DFT results

Within PBEsol on r2SCAN+rVV10 geometries, a free-standing (10-10) film of 4 cation layers cut from hexagonal (P-3m1) La2O3 (indexed on a 3.9 × 3.9 × 6.1 Å cell, 2×1 cell, with 2 H2O taken up on each face per 48 Å² cell) (remark: not checked against measurements) is found to have an excess energy over bulk hexagonal (P-3m1) and gas-phase H₂O at 0 K of 8.5 meV per cation.